Simulation summary

Compound & Space group & Functional & Energy relative to the Pa-3 structure [meV/atom] \\
\hline
fluorite-type SiO2 & Fm-3m & non-SCC DFTB (tight binding) & 1063 \\